Simulation summary

According to r2SCAN, C1 Fe2 Si2 Tm2 (space group C2/m, no. 12) (remark: 4f moments left out) has a logarithmic derivative of the magnetic moment with respect to volume of 5.22 and a K of 110 GPa.
At the r2SCAN level, VNi9Al2 (space group P4/mmm) shows a Bader partial charge averaged over V sites of 1.17 e, a Bader partial charge averaged over Ni sites of -0.58 e and a Bader partial charge averaged over Al sites of 2.03 e.